Computed values

Pb2H6Zn in P21/c by r2SCAN+rVV10 -> computed band gap 1.14 eV
Pd2Ge2TeSe in P2_1, #4 by HSE06 -> computed band gap 0.00 eV
Hf3Zr3PtSb2 in P-62m, #189, -1% biaxial strain parallel to (0001) by HSE06 -> computed band gap 0.00 eV
NbCr6Ge6 in P6/mmm, #191 by SOGGA -> computed band gap 0.00 eV
Pb2ZrSnO6 in Pm by LDA -> computed band gap 2.26 eV
Ti2AgAl3 in P6_3/mmc, #194 by HSE06 -> computed band gap 0.00 eV
W2FeB2 in P4/mbm, #127, uniaxial strain ε = +0.5% along [001] by PBEsol+SOC -> computed band gap 0.00 eV
C3H12AlN in R3m, #160, +1.2% biaxial strain parallel to (11-20) by HSE06+D3 -> computed band gap 6.65 eV
C12H12Br2Cl2AuN2 in P-1, +2.4% uniaxial strain along [100], other dimensions held by rVV10 -> computed band gap 0.00 eV
Y2Al3Si2 in C2/m, #12, -1.2% biaxial strain parallel to (100) by HSE06 -> computed band gap 0.00 eV
KLaZrSnO6 in P-42c, #112 by HSE06 -> computed band gap 4.87 eV
Ta2Nb5 in I4/mmm, #139, -1% biaxial strain parallel to (001) by PBEsol -> computed band gap 0.00 eV